{"formula": "NbMo2SiC4", "sg": "P3m1", "xc": "optB86b-vdW", "E_f [eV atom⁻¹]": 0.12}
{"formula": "Sc5Al3N8", "sg": "Immm", "xc": "HSE06", "E_f [eV atom⁻¹]": -1.68}